Computed values

beta-Si₃N₄, (0001) facet, t_film = 7.3 Å by non-SCC DFTB (tight binding) -> surface formation energy 1.63 J/m^2 [observed: Si3N4 (phase not stated): mean surface energy 1.8 J/m² (clean powder surface)]
InAl2As3 (P3m1), Sn substituting for Al (site 1 of 2), under -1% of biaxial strain in the (0001) plane ({111} on the underlying cubic axes), 1 in 8 by LAK (remark: doubtful: it includes the strain energy of another functional's geometry) -> substitutional energy 2.18 eV
Li₂CuO₂ (C2/m), Cu-site Fe, 1 out of 5 by DFT-LDA (remark: doubtful) -> density of electronic states g(E) within roughly 0.4 eV on either side of the Fermi level 0.454 states/eV per atom, electron spin polarization in an energy window around EF -17.48 %
FeCr₂S₄ (Fd3̄m), neutral native S interstitial, 28-atom simulation cell by DFT (PBEsol) -> density of electronic states g(E) within roughly 0.4 eV on either side of the Fermi level 0.629 states/eV per atom, electron spin polarization in an energy window around EF 46.31 %, total spin magnetic moment of the cell 8.007 Bohr magnetons, highest spin moment of any atom 2.641 Bohr magnetons